Calculated properties

Within r2SCAN+rVV10, a two-dimensional crystal of HfPtS<sub>4</sub> (#10) (1L) (remark: doubtful: the cell's symmetry or starting geometry may have kept it from a lower structure) is found to have a harmonic mean of the directional hole effective masses of 0.707 m_e.

Within PBEsol, a neutral Sb vacancy in AlSb (F-43m) (32-atom cell) (remark: doubtful) is found to have a net magnetic moment of the simulation cell (spin only) of 0.498 μ_B and a maximum spin magnetic moment on a single atom of 0.019 μ_B.

Within HSE06@PBE, the Ga<sub>3</sub>AlP<sub>2</sub>As<sub>2</sub>(010) surface (#8) (5.9-Å-thick slab) is found to have an EA of 4.76 eV.

Sn substituting for In (site 4 of 4) in In<sub>2</sub>GaN<sub>3</sub> (#156) (substituted fraction x = 1/12) was studied in PBEsol (remark: doubtful), where its substitution energy E<sub>sub</sub> equals 0.16 eV.